Simulation summary

Q: What does r2SCAN give for orthorhombic iron disilicide?
A: The net magnetization is 0.00 μB per atom.

Q: What does r2SCAN give for AsLaMnO6 in P312, trigonal?
A: The αV/3 at 300 K (r2SCAN, full QHA) is 3.9 ppm/°C, the degree of cancellation of the positive thermal expansivity contribution by negative-γ phonon modes at T = 300 K (r2SCAN meta-GGA) is 2 % and the ratio of lattice thermal conductivity to coefficient of linear thermal expansion at 300 K (r2SCAN) is 2.51 MW/m.

Q: What does r2SCAN give for a (001)-oriented surface of Mn2NiBe intermetallic in P4/nmm, tetragonal?
A: The surface energy σ is 2.42 J m⁻².

Task: estimate the r2SCAN+rVV10 result for AlSi8As in Pmn21.
Answer: elastic shear modulus 62 GPa and Young's modulus of elasticity 151 GPa

Task: estimate the r2SCAN result for LiZrSe2 in P63/mmc.
Answer: elastic shear modulus 40 GPa and Young's modulus of elasticity 98 GPa

Q: What does evGW0 from r2SCAN give for In2S3SeZn in P2/m, monoclinic?
A: The evGW0 direct band gap is 2.68 eV.

Task: estimate the r2SCAN result for As2Cd3Ga2P2S4Si2 in Pc, monoclinic.
Answer: net magnetization 0.00 μB per atom

Q: What does r2SCAN give for PdPtSi in P-62m?
A: The formation enthalpy is -0.73 eV/atom.

Task: estimate the r2SCAN result for Cs6O (cesium oxide) in Fd-3m, cubic (remark: the magnetic order is undecided).
Answer: largest atom-resolved magnetic moment 0.05 Bohr magnetons, saturation magnetization 0.01 T and spin polarization ratio at the Fermi energy (absolute value) 21 %

Q: What does PBEsol give for ZnGeN2 (zinc germanium nitride) in Pmc21, orthorhombic (temperature: 300, grain: 20)?
A: The c-axis lattice thermal conductivity at 300 K (BTE, PBEsol) is 74.22 W/(m K).

Q: What does r2SCAN's bands fitted to HSE06's (with spin-orbit coupling) give for NaMgBi intermetallic in P4/nmm, tetragonal (temperature: 900, bands: hse06, carriers: holes, doping: 19)?
A: The HSE06 band gap of the underlying bands, including spin–orbit coupling is 0.15 eV.

Q: What does r2SCAN+DMFT at 600 K with no U on the anions and a fixed double counting give for Mn3Sb in Cmcm (double counting: fixed, bands: r2scan, kelvin: 600)?
A: The relative change in resistivity for a tenfold reduction in the assumed scattering rate is 0.00 %, the DMFT power factor in the paramagnetic state at 600 K is 0.2 μW/(cm K²) and the κe(600 K) from paramagnetic DMFT is 6.1 W/(m K).

Q: What does r2SCAN give for BC2Pr2 in C2/m, monoclinic?
A: The ρph(300 K) along the most conductive axis is 16.34 micro-ohm cm, the resistivity anisotropy ρ_max/ρ_min is 2.19, the r2SCAN electron-phonon resistivity at 77 K in the Ziman approximation is 3.32 micro-ohm cm, the temperature coefficient of resistivity (TCR) due to electron-phonon scattering at 300 K, calculated with r2SCAN is 0.407 % per K, the Drude mean free time of electrons at 300 K from the r2SCAN functional is 11.1 fs and the unscreened plasma frequency ωp from the r²SCAN functional is 4.18 eV.

Q: What does r2SCAN+rVV10 give for MgSc2S4 (magnesium scandium sulfide) in Fd-3m, cubic?
A: The elastic shear modulus is 29 GPa and the Young's modulus of elasticity is 76 GPa.

Q: What does HSE06 with spin-orbit coupling give for α-germanium selenide?
A: The computed band gap is 1.31 eV.
As measured, GeSe (Pnma) has a band gap of 1.08 eV (indirect).

Q: What does r2SCAN give for BeGeP2 in I-42d, tetragonal (temperature: 300)?
A: The κL along the highest-κ direction at 300 K (r2SCAN, BTE) is 69.74 W/(m K), the mean κ_lat at 300 K with no phonon–isotope scattering (r2SCAN phonon BTE) is 80.65 W/(m K), the four-phonon scattering rate of heat-carrying phonons normalized to their total rate at 300 K (Boltzmann equation, r2SCAN functional) is 5.5 %, the MFP below which phonons contribute 50% of κ_lat at 300 K (r²SCAN, BTE) is 517.1 nm, the BTE-calculated LTC along the a axis at 300 K using r2SCAN is 66.39 W/(m K) and the lattice contribution to the thermal conductivity along b at 300 K (Boltzmann transport, r2SCAN meta-GGA) is 66.39 W/(m K).